Calculated properties

Q: What does r2SCAN+rVV10 give for As2La6Se3Sn (No. 12)?
A: The 46 component of the elastic stiffness tensor in Voigt notation is -10.0 GPa.

Task: estimate the r2SCAN+rVV10 result for La3Sb2Y (No. 72).
Answer: ΔH_f -1.04 eV per atom